Calculated properties

| Formula | Space group | System | Theory | Remark | Result |
|---|---|---|---|---|---|
| In3GaPAs3 | P3m1 | -1.5% (0001) biaxial strain | DFT (PBEsol) | - | elastic strain energy 4.964 meV atom⁻¹; average of the two in-plane principal stresses (tension taken as positive) -2.027 GPa |
| RhTeBr | R3m | - | hybrid DFT (HSE06) | - | electron band mass 0.56 mₑ |
| In8N3As4Sb | P3m1 | - | hybrid DFT (HSE06) | doubtful: it includes the strain energy of another functional's geometry | E_f 0.08 eV atom⁻¹ |
| UNi2P2O10 | P-1 | - | DFT (PBEsol) | doubtful | m_h* (harmonic average over directions) 5.662 mₑ |